With DFT-r2SCAN, we obtain for the (2-1-12) face of Cr7S6SbSe2Zn2 (P-31m) a WF of 4.11 eV.
Calculations on the (100) face of Cu2Te6TiTl2Zr (C2/m) with DFT-PBEsol yield a WF of 3.86 eV.
With DFT (LDA), we obtain for the (100) surface of ZrNi3Be2 (Cmmm) (no spin) a WF of 4.64 eV.
With DFT-r2SCAN, we obtain for the (150) face of Hf3P (I-4) a WF of 3.52 eV.
With DFT-PBEsol, we obtain for the (011) face of CoNi (Pmma) a WF of 4.98 eV.
With DFT-r2SCAN, we obtain for the (01-12) face of InRh3Sn (R-3m) a WF of 4.67 eV.
With DFT-r2SCAN, we obtain for the (041) face of Be2CoHoNi2 (Cmmm) a WF of 3.99 eV.
Calculations on the (20-21) face of Ga2Ir3Lu (P6/mmm) with DFT-PBEsol yield a WF of 4.60 eV.
With DFT-r2SCAN, we obtain for the (20-1) surface of TaNb6W3 (P21/m) a WF of 3.83 eV.
Calculations on the (111) face of GaIrTi6 (Pm-3) with DFT-PBEsol yield a WF of 3.53 eV.
Calculations on the (111) face of PZr3 (P42/n) with DFT-r2SCAN yield a WF of 3.59 eV.
With DFT-r2SCAN, we obtain for the (10-13) surface of ZrTa2B6 (P6/mmm) a WF of 4.32 eV.
With DFT-PBEsol, we obtain for the (121) face of PTi3 (Pnma) a WF of 4.01 eV.
Calculations on the (103) face of Ga2Hf4N (P4/mmm) with DFT-r2SCAN yield a WF of 4.35 eV.
With DFT-r2SCAN, we obtain for the (001) face of CCr2Ni2Se2Si6Th4 (I4/mmm) a WF of 4.43 eV.
Calculations on the (210) surface of TlSe (Fm-3m) with r2SCAN+rVV10 yield a WF of 4.83 eV.
Calculations on the (102) face of Ga2NTi4 (P4/mmm) with DFT-r2SCAN yield a WF of 3.51 eV.
Calculations on the (131) face of InPdSn (Fmmm) with DFT-r2SCAN yield a WF of 4.20 eV.
Calculations on the (110) face of NbOZr3 (Pm-3m) with DFT-r2SCAN yield a WF of 3.08 eV.
Calculations on the (102) face of Hf2N3Ta4 (P42/mnm) with DFT-r2SCAN yield a WF of 3.65 eV.
With DFT-r2SCAN, we obtain for the (011) face of C2Ta2Zr (Immm) a WF of 3.86 eV.
With DFT-r2SCAN, we obtain for the (201) face of CoFe4MnRh2 (P4/nmm) a WF of 4.50 eV.
Calculations on the (20-21) face of In2Pt3Sn (P6/mmm) with DFT-r2SCAN yield a WF of 4.46 eV.
Calculations on the (0001) face of B4Hg3Ti3 (P-3m1) with DFT-r2SCAN yield a WF of 4.37 eV.
With DFT-r2SCAN, we obtain for the (110) face of ErIrOs (Imma) a WF of 3.97 eV.
Calculations on the (010) face of AlOs2Ta5Zr4 (Amm2) with DFT-r2SCAN yield a WF of 3.41 eV.
With DFT-r2SCAN, we obtain for the (001) face of CaErIr2 (P4/mmm) a WF of 2.21 eV.
With DFT-r2SCAN, we obtain for the (131) face of Be2Ni2OsPa (Cmmm) (spin-paired calculation) a WF of 4.26 eV.
Calculations on the (010) face of C3Ga3Lu2Nb4 (Cmcm) with DFT-r2SCAN yield a WF of 4.03 eV.
With DFT-r2SCAN, we obtain for the (2-1-12) surface of ZnCr4Se3S (P-31m) a WF of 4.18 eV.
With DFT-r2SCAN, we obtain for the (110) face of Ni3P (I-4) (spin-paired calculation) a WF of 4.82 eV.
Calculations on the (221) surface of TmNi2RuBe2 (Cmmm) (no spin) with DFT (LDA) yield a WF of 4.37 eV.